Computed values

formula & case & theory & remark & number of free electrons per dopant atom \\
\hline
P42/mnm phase of SnO$_2$ in which niobium substitutes for 3.12% of the tin atoms (8.6×10²⁰ dopants per cm³) & neutral dopants on a regular lattice, r2SCAN cell of the dopant-free crystal, SOC off & TASK on r²SCAN geometries & not checked against measurements; one dopant per cell can't show mixed charge states; dopant states pin the Fermi level, so the carrier count is an estimate & 0.27 \\